Crystal	Method	Remark	Adsorption energy from the free atom (negative if bound) [eV]
single Au atom adsorbed on Si(111) with a monolayer of F (one atop each top-layer Si atom)	DFT-PBEsol	the same calculation in r2SCAN+rVV10 missed its lab check on metal adatoms; the adatom is metastable, as it's lower once it enters or rearranges the surface; an idealized termination	-1.465